First-principles data

Crystal  Symmetry  System  Theory  Remark  log10 of the diffusion coefficient in m²/s at 100 °C  log10 of the diffusion coefficient in m²/s at 400 °C  log10 of the diffusion coefficient in m²/s at 800 °C  Diffusion Ea (local Arrhenius slope, 400 °C) [eV]  log₁₀[D₀/(m² s⁻¹)] at 400 °C
iridium monosilicide (IrSi)  #62  interstitial phosphorus (Pᵢ) diffusion, in its stable configuration P displaces Si and occupies its site, along [010], where diffusion is fastest  r2SCAN + harmonic transition-state theory  not checked against measurements; the lowest interstitial has a host atom off its site, which may take a high barrier to reach; in the undisturbed crystal it would dissolve less, bind to vacancies more strongly and perhaps move faster; one saddle of the network is mostly a move of host atoms, with an assumed prefactor; one hop wasn't confirmed by a DFT saddle, so a barrier may be higher; most of the impurity would be trapped at vacancies, so a measured diffusivity would be lower  -24.6  -16.8  -13.2  1.28  -7.2